a freestanding anatase-phase (I41/amd) TiO<sub>2</sub> nanosheet with (101) faces and 5 cation layers (bare) was studied in r2SCAN on r2SCAN+rVV10 geometries (remark: not checked against measurements; these methods wrongly put other TiO2 phases below rutile), where its energy relative to the bulk rutile (P42/mnm) phase equals 120.7 meV per cation and its energy of the crystal that it was cut from relative to the bulk rutile (P42/mnm) phase equals -42.5 meV per cation.